Calculated properties

| crystal | symmetry | system | method | remark | result |
|---|---|---|---|---|---|
| As1 Pd1 Pt1 Sb1 | P3m1 | - | LDA | - | DOS near E$_F$ (about ±0.2 eV) 0.532 states/eV per atom; average v$_F$ 6.259 10⁵ m/s |
| C2 Ta1 Zr1 | R-3m | - | PBEsol | - | DOS near E$_F$ (about ±0.2 eV) 0.275 states/eV per atom; average v$_F$ 7.438 10⁵ m/s |
| C1 Si5 | P3m1 | - | PBE+D2 | - | DOS near E$_F$ (about ±0.2 eV) 0.096 states/eV per atom |
| Al2 Cu1 | P-3m1 | +1.2% (0001) biaxial strain | PBE | - | DOS near E$_F$ (about ±0.2 eV) 0.241 states/eV per atom; average v$_F$ 10.15 10⁵ m/s; average of the two in-plane principal stresses (tension taken as positive) 2.116 GPa |
| Ga2 N1 P1 | P-6m2 | using the Al$_2$NP cell parameters | rev-vdW-DF2 | doubtful | DOS near E$_F$ (about ±0.2 eV) 0.074 states/eV per atom |
| O6 Sc1 Ti2 Y1 | P3m1 | - | PBEsol | - | DOS near E$_F$ (about ±0.2 eV) 0.449 states/eV per atom; DOS spin polarization near E$_F$ 83.62 %; maximum site-projected spin moment 0.667 μ_B |
| Ir1 Mo1 Pt1 W1 | Pmm2 | - | LDA | - | DOS near E$_F$ (about ±0.2 eV) 0.513 states/eV per atom; average v$_F$ 5.331 10⁵ m/s |
| TaPbS2 | P63/mmc | - | RPBE | - | DOS near E$_F$ (about ±0.2 eV) 0.326 states/eV per atom |
| TiPt3Si4 | Pm | at 3 GPa | PBE | - | DOS near E$_F$ (about ±0.2 eV) 0.567 states/eV per atom |
| Pt1 Se2 Ta1 Te2 | P2/m | - | rev-vdW-DF2 | doubtful: the average over energy may be far from the value at the Fermi level itself, and can even change the other way | DOS near E$_F$ (about ±0.2 eV) 0.611 states/eV per atom |
| gold dialuminide | Fm-3m | using the AuIn$_2$ cell parameters | PBEsol | - | DOS near E$_F$ (about ±0.2 eV) 0.376 states/eV per atom; average v$_F$ 9.893 10⁵ m/s; shear modulus (VRH average) 22.82 GPa; VRH Young's modulus 44.84 GPa; elastic modulus C$_{11}$ 37.13 GPa; elastic modulus C$_{12}$ 3.09 GPa |
| chromium ditelluride | - | ultrathin sheet | PBE | not the ground state | DOS near E$_F$ (about ±0.2 eV) 0.580 states/eV per atom; DOS spin polarization near E$_F$ 67.29 %; maximum site-projected spin moment 2.685 μ_B |
| Cd1 S3 Sn1 | R3m | -3% strain applied along the [1-100] axis | PBE+D3(BJ) | - | DOS near E$_F$ (about ±0.2 eV) 0.254 states/eV per atom; E(ε) − E(0) 3.368 meV per atom; stress along the uniaxial loading direction (positive for tension) -1.714 GPa |
| Al1 Au1 Cu2 | Fm-3m | pressure: 7.5 GPa | r²SCAN | - | DOS near E$_F$ (about ±0.2 eV) 0.240 states/eV per atom; average v$_F$ 13.22 10⁵ m/s |
| copper aluminum dioxide | P3m1 | - | SCAN | doubtful | DOS near E$_F$ (about ±0.2 eV) 0.248 states/eV per atom |
| Cd1 Nb1 | Pmma | - | r²SCAN | - | DOS near E$_F$ (about ±0.2 eV) 0.725 states/eV per atom; average v$_F$ 3.927 10⁵ m/s |
| Hf1 Si4 W1 Zr2 | Pm | - | LAK | - | DOS near E$_F$ (about ±0.2 eV) 0.428 states/eV per atom |
| ordered Sn$_{0.25}$Si$_{0.25}$Ge$_{0.5}$ | P-4m2 | - | PBE | - | DOS near E$_F$ (about ±0.2 eV) 0.027 states/eV per atom |
| Ag1 Ta1 | P4/nmm | - | r²SCAN | - | DOS near E$_F$ (about ±0.2 eV) 0.786 states/eV per atom; average v$_F$ 4.231 10⁵ m/s |
| C2 Hf1 Ta1 | R-3m | - | vdW-DF2 | - | DOS near E$_F$ (about ±0.2 eV) 0.252 states/eV per atom |
| ordered Ga$_2$Se$_{0.5}$Te$_{2.5}$ | Cm | - | rVV10 | doubtful | DOS near E$_F$ (about ±0.2 eV) 0.316 states/eV per atom |
| C1 Ge3 Si4 | Amm2 | - | vdW-DF-cx | - | DOS near E$_F$ (about ±0.2 eV) 0.128 states/eV per atom |
| Cu2 Ni1 Zn1 | P4/mmm | - | PBEsol | - | DOS near E$_F$ (about ±0.2 eV) 0.289 states/eV per atom; average v$_F$ 6.225 10⁵ m/s |
| TiNbSi2 | Immm | +1% biaxial strain in the (001) plane, other dimensions held | PBEsol | - | DOS near E$_F$ (about ±0.2 eV) 0.484 states/eV per atom; average v$_F$ 5.402 10⁵ m/s; E(ε) − E(0) 2.864 meV per atom; average of the two in-plane principal stresses (tension taken as positive) 3.110 GPa |